Computed values

rev-vdW-DF2 gives SiF adsorbed on the Si-terminated HfSi(210) surface (b < c < a) (remark: some starts fell apart, so it may be short-lived) a smallest bond length between F of the adsorbate and Hf of the surface of 2.15 Å, a shortest bond from adsorbate Si to surface Si of 2.41 Å, a smallest bond length between Si of the adsorbate and Hf of the surface of 2.74 Å and an internal F-Si bond length of the adsorbate of 1.85 Å.
r²SCAN gives nitrogen substituting for oxygen near the interface of amorphous Al2O3 on amorphous InGaZnO4 (d_int = 0.2 Å (in a-InGaZnO4, from interface #1)) (remark: one site in one model; the glass itself may hold the carrier; includes a wider rearrangement of the stack; its depth differs with its charge; the same calculation in HSE06 missed its lab check) a (+5/0) charge transition level above the a-InGaZnO4 VBM of 1.32 eV and a (+4/-1) charge transition level above the a-InGaZnO4 VBM of 1.16 eV.
LDA on r2SCAN+rVV10 geometries predicts that a free-standing (100) film of 6 cation layers cut from β (C2/m) Ga2O3 (indexed on a 12.2 × 3.0 × 5.8 Å cell, 2×1 cell, bare, doped with 2 N for O and 1 O vacancy per 35 Å² cell, dopants in the outermost cation layer) (remark: the same calculation in r2SCAN+rVV10 missed its lab check) has a segregation energy relative to dopants at the film center (negative when segregation is favored) of -0.055 eV per N.
HISS gives an As vacancy near the interface of In0.5Al0.5As strained in-plane to the In0.5Ga0.5As(001) lattice (in the In0.5Ga0.5As, 3.7 Å away from interface 1, site bonded to 2 gallium and 2 indium atoms) (remark: one site in one model; one charge is only metastable; the defect moves or rebonds away from this site; not converged with the cell's size; the same calculation in HSE06 missed its lab check) an energy of the -1/-3 transition level relative to the valence-band edge of In0.5Ga0.5As of 1.29 eV and an energy of the -2/-3 transition level relative to the valence-band edge of In0.5Ga0.5As of 1.16 eV.
GGA-PBEsol gives polar orthorhombic (Pca21) Hf0.25Zr0.75O2 with Gd on 6.25% of the cation sites and compensating vacancies on 1.56% of the O sites (stress-free, one quasi-random Zr23Hf7Gd2O63 cell) (remark: not checked against measurements) a bulk modulus (Voigt–Reuss–Hill average) of 203 GPa and an arithmetic mean of the Voigt and Reuss shear moduli of 96 GPa.
rev-vdW-DF2 predicts that a parallel bilayer of WSi2N4 on MoSi2N4 sliding from AbBcBbA BcCaCcB to AbBcBbA CaAbAaC stacking (atomic planes listed from the bottom, A/B/C for anions, layers strained to share one in-plane unit cell) (remark: not checked against measurements; this method probably binds layers somewhat too strongly) has an interlayer binding energy (in AbBcBbA CaAbAaC stacking) of 23.07 meV/Å², a sliding barrier (out of AbBcBbA CaAbAaC stacking) of 11.51 meV per unit cell, a sliding barrier per area (out of AbBcBbA CaAbAaC stacking) of 1.573 meV/Å² and a sliding barrier (out of AbBcBbA BcCaCcB stacking) of 11.45 meV per unit cell.
HSE predicts that Mo_Ge in diamond-cubic Ge [Fd-3m] (at the measured lattice, charge 0, spin 1, about Td symmetry, nucleus: Ge with 3 Ge at 2.45 Å and 1 Mo at 2.49 Å, 2.49 Å from the atom with the most spin, mean of 4 alike) has a net spin within the atom's Voronoi cell of -0.022 electrons, a site-projected net spin of s character (PAW sphere) of -0.011 electrons, a N_p↑ − N_p↓ in the atom's PAW sphere of -0.044 electrons and an atomic d spin population ρ_d (PAW sphere) of 0.011 electrons.
r²SCAN predicts that Sc_Al in ordered Ga0.875Al0.125As [F-43m] (chemically ordered alloy) has a shortest Sc–As bond length, q = 0 of 2.59 Å and an off-centre displacement of the Sc atom at charge 0 of 0.08 Å.
HSE predicts that a regular C-C bond with added S near the interface of SiO2 on the polar faces of 4H-SiC (model 4) (1.1 Å into the 4H-SiC from interface 1, the Si face, (0001), of 4H-SiC against SiO2) (remark: one site in one model; the defect moves or rebonds away from this site) has a total spin magnetisation in charge state +2 of 0.00 μB, a shortest bond distance from the S atom, to a neighbouring C, charge state +2 of 1.728 Å and an IAO partial charge on S (charge state +2) of 0.27 e.
HSE predicts that F on O's site next to Si on Hf's site in HfSiO4 [I41/amd] (charge 0, spin 1/2, about C1 symmetry, nucleus: O with 2 Si at 1.66 to 1.70 Å and 1 Hf at 2.30 Å, 1.7 Å from the atom with the most spin) has a ¹⁷O A-tensor eigenvalue of smallest magnitude of -48.2 MHz, an intermediate-magnitude principal value of the ¹⁷O hyperfine tensor of -48.8 MHz, a ¹⁷O HFC principal value A_ii (greatest in magnitude) of -70.4 MHz and a core contribution to the ¹⁷O Fermi contact term of 4.78 MHz.
HISS predicts that the Au_Si-Si_i associate in diamond cubic Si (net spin moment: 1 μB for charge 0, 0 μB for charge -1, metastable defect configuration for charge 0) (remark: it has rearranged away from the named sites; one charge is never the lowest (negative U); other motions may carry the capture; one vibration describes it poorly; such barriers missed their lab check, and real ones can be far lower) has a non-radiative hole-capture barrier by Marcus theory, starting from charge state -1 of 0.11 eV.
HSE06 on r2SCAN geometries predicts that an O atom (bonded to 4 In; 2.61 Å from the defect) at interstitial H (charge +1; as a hydroxyl; nearest metals In at 2.5 Å, In at 2.6 Å, In at 2.6 Å, In at 2.8 Å and In at 3.1 Å) in amorphous mixed oxide of indium, gallium and zinc in the atomic proportions 10:1:1 (remark: such values missed their lab check; a learned potential made the glass; includes a lasting rearrangement of the glass) has a ¹⁷O quadrupolar coupling constant C_Q of -3.68 MHz.
RPBE predicts that Si segregated at the Σ7 (321)[-111] symmetric tilt grain boundary in fcc Cu (Γ = 1/0.96 atoms/nm²) (remark: only its sign in r2SCAN was checked against measurements) has a Rice-Wang strengthening energy per solute atom (positive = strengthening, negative = embrittling), solute in its most stable site on either fracture surface of 0.12 eV.
GGA-PBEsol predicts that randomly distributed substitutional Zr on W sites in W [Im-3m] (N_defects/N_sites = 6.0/100) has a density of states at the Fermi level of 0.39 states/(eV atom).
r²SCAN predicts that S on N's site next to a vacancy of Ga in wurtzite GaN [P63mc] (charge -2, Cs symmetry, local vibrational mode: the 3rd highest of 4, in a phonon gap) (remark: its lab check passed, but had no case like this) has a harmonic vibrational wavenumber of 393 cm-1 and a harmonic frequency with ³⁴S substituted for the defect's ³²S of 388 cm-1.
r²SCAN predicts that Ni diffusion along the symmetric tilt grain boundary of hcp Ru with boundary plane (10-12) and tilt axis [1-210] (remark: this method missed its lab check) has a sum of migration energy along [1-210] and any defect formation energy of 3.91 eV and a sum of migration energy along [10-1-1] and any defect formation energy of 4.07 eV.